{"compound": "AgCuIn₂Se₄", "space_group": "I4̄2m", "method": "r2SCAN+rVV10", "solar absorptance of an opaque sample [%]": 73, "light transmittance τv of a 10 nm layer [%]": 62, "spectral extent of optical hyperbolicity [eV]": 0.00, "mean imaginary dielectric constant ε₂ due to interband transitions at wavelengths of 800 to 2500 nm": 2.9}
{"compound": "Mg₁₄ZnSn", "space_group": "P6̄m2", "method": "DFT-r2SCAN", "Zn-3d N(EF) per eV per Zn atom": 0.005, "Sn-5s N(EF) per eV per Sn atom": 0.046, "Sn-5p N(EF) per eV per Sn atom": 0.54}
{"compound": "Ba₂YCr₂F₁₁", "space_group": "P3₂", "method": "r2SCAN+U", "C11 [GPa]": 88.1, "C12 [GPa]": 46.6, "C13 [GPa]": 47.8, "C33 [GPa]": 96.2, "C44 [GPa]": 25.9, "C14 [GPa]": 2.5}
{"compound": "CaO₂", "space_group": "I4/mmm", "method": "DFT-r2SCAN", "hydrostatic bulk modulus [GPa]": 72.8}